Simulation summary

At the r2SCAN+D3(BJ) level, tantalum substituting for molybdenum (TaMo) (site 2 of 2) in ordered W<sub>0.5</sub>Mo<sub>0.5</sub>SSe (Pm, #6) (1/4 substitution) (remark: doubtful) shows a total spin magnetic moment of the cell of 0.185 Bohr magnetons and a highest spin moment of any atom of 0.026 Bohr magnetons. At the vdW-DF-C09 level, the neutral germanium vacancy (VGe) (site 1 of 3) in ordered Ge<sub>0.375</sub>Si<sub>0.625</sub> (P3m1, #156) (32 atoms per supercell) shows a total spin magnetic moment of the cell of 0.022 Bohr magnetons and a highest spin moment of any atom of 0.013 Bohr magnetons. At the revPBE level, a neutral cobalt antisite on the silver site (CoAg) in CoAgAl<sub>2</sub> (P4/mmm, #123) ((001) biaxial strain ε = -2.4% (indexed on the ordered crystal's axes), 32 atoms per cell) (remark: doubtful) shows a total spin magnetic moment of the cell of 2.495 Bohr magnetons. At the PBE level, the neutral gallium vacancy (VGa) in ordered Ga<sub>0.25</sub>Al<sub>0.75</sub>N (P-43m, #215) (32 atoms per supercell) shows a total spin magnetic moment of the cell of 3 Bohr magnetons and a highest spin moment of any atom of 0.627 Bohr magnetons. According to RPBE, a neutral native lithium interstitial (Li<sub>i</sub>) in Li<sub>2</sub>IrReO<sub>6</sub> (R3, #146) (40 atoms per supercell) (remark: doubtful) has a total spin magnetic moment of the cell of 0.076 Bohr magnetons and a highest spin moment of any atom of 0.014 Bohr magnetons. According to PBE, the neutral germanium vacancy (VGe) in MgGa<sub>2</sub>GeN<sub>4</sub> (I-4, #82) (40 atoms per supercell) has a total spin magnetic moment of the cell of 4.001 Bohr magnetons and a highest spin moment of any atom of 0.536 Bohr magnetons. According to r2SCAN, tantalum substituting for iridium (TaIr) in post-perovskite calcium iridate (1/6 substitution) (remark: doubtful) has a total spin magnetic moment of the cell of 3.796 Bohr magnetons. According to BLYP+D3, the neutral silicon vacancy (VSi) (site 1 of 2) in ordered Sn<sub>0.25</sub>Si<sub>0.75</sub>O<sub>2</sub> (Immm, #71) (36 atoms per supercell) has a total spin magnetic moment of the cell of 3.934 Bohr magnetons and a highest spin moment of any atom of 0.550 Bohr magnetons. According to PBEsol, Al substituting for Ge in a sheet of SnGeSSe3 (25% Al) (remark: doubtful) has a total spin magnetic moment of the cell of 0.168 Bohr magnetons and a highest spin moment of any atom of 0.011 Bohr magnetons. At the r2SCAN level, hydrogen substituting for oxygen (HO) in rutile titania (P4<sub>2</sub>/mnm, #136) (1/16 substitution) shows a total spin magnetic moment of the cell of 1 Bohr magnetons and a highest spin moment of any atom of 0.182 Bohr magnetons. At the PBEsol level, a neutral hydrogen interstitial (H<sub>i</sub>) in tungsten(VI) oxide (Pm-3m, #221) (32 atoms per supercell) shows a total spin magnetic moment of the cell of 0.967 Bohr magnetons. According to rev-vdW-DF2, zirconium substituting for titanium (ZrTi) in β-titanium(III) chloride (1/6 substitution) has a total spin magnetic moment of the cell of 0.736 Bohr magnetons and a highest spin moment of any atom of 0.148 Bohr magnetons. According to r2SCAN+rVV10, nitrogen substituting for oxygen (NO) (site 2 of 5) in H<sub>2</sub>CuSO<sub>5</sub> (P-1, #2) (10% N doping) has a total spin magnetic moment of the cell of 1 Bohr magnetons and a highest spin moment of any atom of 0.702 Bohr magnetons. According to PBEsol, a neutral Cd vacancy (site 1 of 3) in CdZnO2 (P3m1) (36-atom cell) (remark: doubtful: the moment doesn't fit the electron count, so bands are partly filled on this k-mesh) has a total spin magnetic moment of the cell of 0.970 Bohr magnetons and a highest spin moment of any atom of 0.325 Bohr magnetons. At the rev-vdW-DF2 level, a substitutional nitrogen dopant (NC) (site 1 of 2) in graphite (carbon) (P6<sub>3</sub>/mmc, #194) (1/36 substitution) (remark: doubtful) shows a total spin magnetic moment of the cell of 0.235 Bohr magnetons and a highest spin moment of any atom of 0.031 Bohr magnetons. According to r2SCAN, silicon substituting for indium (SiIn) (next to 4 As) in ordered InP<sub>0.5</sub>As<sub>0.5</sub> (R3m, #160) (25% Si doping) (remark: doubtful) has a total spin magnetic moment of the cell of 0.049 Bohr magnetons and a highest spin moment of any atom of 0.015 Bohr magnetons. According to LDA, gallium substituting for magnesium (GaMg) in magnesium metasilicate (C2/m, #12) (1/6 substitution) (remark: doubtful) has a total spin magnetic moment of the cell of 0.027 Bohr magnetons and a highest spin moment of any atom of 0.009 Bohr magnetons. At the r2SCAN level, cadmium substituting for aluminum (CdAl) in LuAP (R3c, #161) (12.5% Cd doping) shows a total spin magnetic moment of the cell of 1 Bohr magnetons and a highest spin moment of any atom of 0.092 Bohr magnetons. According to LDA, a neutral B interstitial in BN (Cmc21) (under +1.6% of biaxial strain in the (11-20) plane, 32-atom cell) (remark: doubtful: the moment doesn't fit the electron count, so bands are partly filled on this k-mesh) has a total spin magnetic moment of the cell of 0.750 Bohr magnetons and a highest spin moment of any atom of 0.287 Bohr magnetons. At the r2SCAN+rVV10 level, niobium substituting for hafnium (NbHf) in polar orthorhombic hafnia (Pca2<sub>1</sub>, #29) (25% Nb doping) shows a total spin magnetic moment of the cell of 1 Bohr magnetons and a highest spin moment of any atom of 0.750 Bohr magnetons. At the PBEsol0 level, the neutral silicon vacancy (VSi) in zincblende Si<sub>0.5</sub>Ge<sub>0.5</sub> (F-43m, #216) (54 atoms per supercell) (remark: doubtful) shows a total spin magnetic moment of the cell of 2 Bohr magnetons. At the PBE level, a neutral Mg vacancy in MgZnO2 (R-3m) (32-atom cell) (remark: doubtful: the moment doesn't fit the electron count, so bands are partly filled on this k-mesh) shows a total spin magnetic moment of the cell of 0.588 Bohr magnetons and a highest spin moment of any atom of 0.100 Bohr magnetons. According to r2SCAN+rVV10, nitrogen substituting for oxygen (NO) in stishovite (silicon dioxide) (1/16 substitution) has a total spin magnetic moment of the cell of 1 Bohr magnetons and a highest spin moment of any atom of 0.593 Bohr magnetons. At the AM05 level, tin substituting for manganese (SnMn) in MnAlO<sub>3</sub> (P-1, #2) (1/6 substitution) shows a total spin magnetic moment of the cell of 5 Bohr magnetons and a highest spin moment of any atom of 4.278 Bohr magnetons. At the PBEsol level, a neutral native fluorine interstitial (F<sub>i</sub>) in silver hydrogen fluoride (R-3m, #166) (52 atoms per supercell) shows a total spin magnetic moment of the cell of 0.966 Bohr magnetons and a highest spin moment of any atom of 0.083 Bohr magnetons. At the BLYP level, arsenic substituting for sulfur (AsS) (site 2 of 2) in Cd<sub>3</sub>S<sub>2</sub>Se (P3m1, #156) (1/8 substitution) (remark: doubtful: the moment doesn't fit the electron count, so bands are partly filled on this k-mesh) shows a total spin magnetic moment of the cell of 0.788 Bohr magnetons and a highest spin moment of any atom of 0.220 Bohr magnetons. According to r2SCAN+D3(BJ), the neutral hydrogen vacancy (VH) (site 2 of 2) in ordered H<sub>2</sub>Cd<sub>0.5</sub>Zn<sub>0.5</sub>O<sub>2</sub> (P2/m, #10) (30 atoms per supercell) has a total spin magnetic moment of the cell of 1 Bohr magnetons and a highest spin moment of any atom of 0.422 Bohr magnetons. According to PBE, a neutral Al vacancy in LaYAl2O6 (R32) (40-atom cell) has a total spin magnetic moment of the cell of 2.999 Bohr magnetons and a highest spin moment of any atom of 0.363 Bohr magnetons. According to SCAN, arsenic substituting for sulfur (AsS) in alpha-mercuric sulfide (1/12 substitution) has a total spin magnetic moment of the cell of 1 Bohr magnetons and a highest spin moment of any atom of 0.318 Bohr magnetons. At the revPBE level, oxygen substituting for nitrogen (ON) (next to 3 In and 3 Sc) in InScAlN<sub>3</sub> (P3m1, #156) (16.7% O doping) (remark: doubtful) shows a total spin magnetic moment of the cell of 0.280 Bohr magnetons and a highest spin moment of any atom of 0.117 Bohr magnetons. At the PBE+D3(BJ) level, chlorine substituting for selenium (ClSe) (site 5 of 5) in CuBi<sub>2</sub>LaSe<sub>5</sub> (P3m1, #156) (1/20 substitution) (remark: doubtful: the moment doesn't fit the electron count, so bands are partly filled on this k-mesh) shows a total spin magnetic moment of the cell of 0.562 Bohr magnetons and a highest spin moment of any atom of 0.056 Bohr magnetons. At the PBE level, the neutral aluminum vacancy (VAl) (site 4 of 7) in Al<sub>7</sub>P<sub>2</sub>As<sub>5</sub> (R3m, #160) (56 atoms per supercell) (remark: doubtful: the moment doesn't fit the electron count, so bands are partly filled on this k-mesh) shows a total spin magnetic moment of the cell of 1.222 Bohr magnetons and a highest spin moment of any atom of 0.260 Bohr magnetons.